Calculated properties

Q: What does transition-state theory on RPBE//r2SCAN+rVV10 give for the etch step (*Si)2(*SiH)Si(NH2) + HF(g) → (*Si)2SiF(NH2) + *SiH2 (HF breaking the Si-Si dimer bond) on H-terminated Si(100)-(2×1) (one H per dimer atom) (1.18 nm² cell) (remark: r2SCAN+rVV10 missed its lab check on barriers)?
A: The log10(r/s⁻¹) for barrier crossing per vacant site from the gas at 1 Torr and 25 °C is -19.4, the log10(r/s⁻¹) for barrier crossing per vacant site from the gas at 1 Torr and 250 °C is -9.8, the log10(r/s⁻¹) for barrier crossing per vacant site from the gas at 1 Torr and 600 °C is -4.6, the log10 of the rate constant in s⁻¹ for passage from the adsorbed state through the TS at 25 °C is -12.6 and the log10 of the rate constant in s⁻¹ for passage from the adsorbed state through the TS at 250 °C is -1.5.